Computed values

HSE run on w-aluminum nitride, substitutional zinc impurity at the aluminum site next to the aluminum vacancy, charge 0, spin 1, about Cs symmetry, nucleus: N with 3 Al at 1.88 to 1.90 Å, 3.55 Å from the atom with the most spin, mean of 2 alike (remark: the ground state is unsure; may be spin-contaminated) finished: smallest-magnitude principal value of the ¹⁴N hyperfine tensor = -5.82 MHz, intermediate-magnitude principal value of the ¹⁴N hyperfine tensor = -6.05 MHz, principal ¹⁴N hyperfine coupling constant of largest magnitude = 50.6 MHz, core-polarization correction to the ¹⁴N Fermi-contact hyperfine coupling = -18.7 MHz
LAK on r2SCAN geometries run on InGaZnO4 (R3m) containing 1.4×10²¹ cm⁻³ of Br_O defects (2.78% of O sites), Ga and Zn each in their own layers, supercell of neutral dopants, m dopant site with 1 Ga and 3 Zn nearest neighbors, lattice constants from undoped r2SCAN, SOC not included (remark: not checked against measurements) finished: doping-induced valence band edge shift (aligned at the host cores) = -0.173 eV, spectral weight PKm(k) of the valence band edge state = 83 %, fraction of the valence band edge state on bromine = 2.8 %, ΔEC on doping (host-core aligned) = 0.006 eV, spectral weight retained by the conduction band edge = 97 %, fraction of the conduction band edge state on bromine = 0.8 %
HSE run on V_O complex with 2 N replacing 2 neighboring O, near the a-SiO2/a-InGaZnO4 interface, within non-crystalline InGaZnO4, 6.4 Å from interface no. 1 (remark: one site in one model) finished: total spin magnetic moment (q = 0) = 0.00 μ_B
HSE06 ΔSCF on r2SCAN geometries run on amorphous GaZnO_x (Ga/Zn = 1/5), Zn atom (with a share of the trapped electrons; neighbours O at 2.00, 2.05 and 2.12 Å; nearest metal Zn at 2.61 Å; 1.41 Å from the defect) at an O vacancy (charge 0; the missing O was bonded to 1 Ga and 3 Zn; nearest metals Zn at 1.4 Å, Zn at 1.8 Å, Zn at 1.9 Å, Ga at 3.0 Å and Zn at 3.4 Å) (remark: not checked against measurements; a learned potential made the glass; includes a lasting rearrangement of the glass) finished: ΔBE(Zn 2p) relative to the Zn mean in the defect-free film = -0.28 eV
harmonic transition-state theory on r2SCAN+rVV10//rev-vdW-DF2 run on reaction RhCp(CO)2* → RhCp(CO)* + CO* on Rh(211) precovered with 1.7 (Cp) per nm², periodic surface cell of 1.78 square nanometres (remark: the same calculation in rev-vdW-DF2 missed its lab check on clean surfaces' barriers; the layer rearranges into a higher form than its reference, and a lower one may exist; the search may have missed a lower arrangement of the layer; the slab's lower magnetic state isn't used; may be too fast, as any rise to the separated fragments isn't counted) finished: base-10 logarithm of the reaction probability per incident gas molecule at 300 °C, if not blocked by the layer = 0.0
harmonic transition-state theory on rev-vdW-DF2 run on RuCl* → Ru* + Cl* on the Al,Ru-terminated (110) face of RuAl (remark: this method missed its lab check on barriers) finished: log10 of the forward rate constant in s⁻¹ at 200 °C = 6.6, log10 of the forward rate constant in s⁻¹ at 300 °C = 7.6, log10 of the forward rate constant in s⁻¹ at 400 °C = 8.3, 300 °C reverse rate constant per site at unit coverages, log10(k/s⁻¹) = 10.3
harmonic transition-state theory on rev-vdW-DF2 run on step Al(N(CH3)2)2(EtCp)* ⟶ Al(N(CH3)2)2* + (EtCp)* over Al-terminated Ni2Al3(10-11) (remark: this method missed its lab check on barriers) finished: 300 °C reverse rate constant per site at unit coverages, log10(k/s⁻¹) = 4.6, log10 γ at 300 °C, γ = reaction probability per gas-surface collision = 0.0
r²SCAN run on Rh interstitial in a-La2Si2O7, net charge +1, mean of the cells (remark: a learned potential made the glass) finished: q_Bader(Rh) at the starting point of migration = 0.51 e, net spin moment at the start of migration = 0.0 μ_B, nearest-neighbor distance of Rh in the initial state of migration = 2.05 Å, deformation energy of the glass, initial site of the hop = 1.35 eV
PW6B95-D3(BJ)//ωB97X-D3(BJ) run on the product complex of the gas-phase abstraction RuF5 + CH3 → RuF4 + CH3F, quintet (remark: not checked against measurements) finished: H_rel (298 K, separated reactants as zero) = -265.5 kJ/mol
r²SCAN run on amorphous 5:1:6 indium-gallium-zinc oxide, Zn atom (bonded to 4 O; to 5 O without the defect; 3.68 Å from the defect) at an O vacancy (charge 0; the missing O was bonded to 4 Zn; nearest metals Zn at 1.6 Å, Zn at 1.6 Å, Zn at 1.7 Å, Zn at 2.1 Å and Ga at 3.5 Å) (remark: such values missed their lab check; a learned potential made the glass) finished: ⁶⁷Zn quadrupole coupling constant (C_Q) = -17.3 MHz, EFG asymmetry parameter η = 0.57
r2SCAN+rVV10 run on clean m-HfO2(-111), surface O atom (bonded to 2 Hf, and to Si of the adsorbate; 0.1 Å above the adsorbate-free surface's top heavy atom) beside reacted SiMe3F (split into C3H9Si (on O) and F (on Hf)), adsorption density 0.76 nm⁻² (remark: other products may be lower) finished: minimum bond distance r_min(O–Hf) = 2.15 Å, longest O–Hf bond length = 2.17 Å, r(O_surf–Si_ads) = 1.67 Å
LAK on r2SCAN geometries run on amorphous Ga-Zn oxide (Ga:Zn = 5:1), O atom (bonded to 3 Ga at 1.89 to 1.98 Å), defect-free, quenched sample 7 (remark: such values missed their lab check; a learned potential made the glass) finished: ¹⁷O quadrupole coupling C_Q (eQV_zz/h) = 3.48 MHz
RPBE//rev-vdW-DF2 run on the reaction Ni(Me-amd)2* + H* → Ni(Me-amd)* + HMe-amd* on Ni/Si-terminated NiSi(111) precovered with 2.6 H per nm², 1.54 nm² cell, HMe-amd: N,N'-dimethylacetamidine, Me-amd: N,N'-dimethylacetamidinate (remark: the clean surface's cell may differ in width) finished: change in transition-state energy from the clean surface, with both energies relative to the gas = 0.49 eV
PBEsol on HSE06 geometries run on beta-gallium oxide (space group C2/m, #12), substitutional lithium impurity at the gallium site next to hydrogen in an interstitial position, charge 0, spin 1/2, on the Ga site with 4 O at a mean 1.84 Å, about C1 symmetry, nucleus: Ga with 6 O at 1.92 to 2.08 Å, 2.0 Å from the atom with the most spin finished: integrated spin magnetization in the atom's Voronoi volume = -0.005 electrons
r2SCAN ΔSCF on HSE06 geometries run on a-Al2O3 on a-InGaZnO4, O atom (bonded to 1 H at 0.98 Å, 1 Zn at 1.96 Å and 1 Ga at 1.99 Å; bonded to the added H; 1.7 Å into the amorphous InGaZnO4 from the interface) at Cu on Ga's site with added H (charge 0; spin moment 1 μB; 1.5 Å into the amorphous InGaZnO4 from the interface) in a stack (remark: atoms' shifts narrowly missed their lab check; one small model of the interface; the mean of any spin-split line; includes a wider rearrangement of the stack) finished: oxygen 1s binding energy minus its average over the interior of the amorphous InGaZnO4 lacking the defect = 1.54 eV
HSE run on an As vacancy near the interface of HfO2 on Ga-terminated GaAs(001), 7.6 Å into the GaAs from interface 1, the upper cation-terminated (001) face of GaAs against HfO2, at a site bonded to 4 Ga (remark: one site in one model; one charge is only metastable; includes a wider rearrangement of the stack; this method missed its lab check) finished: thermodynamic charge transition level ε(-1/-2) referenced to the GaAs valence band maximum = 1.44 eV, conduction band minimum of GaAs minus the (-1/-2) charge transition level = -0.19 eV, ε(-1/-2) − E_VBM, a-HfO2 = 3.58 eV, CTL (-1/-2) depth below the a-HfO2 CBM = 1.97 eV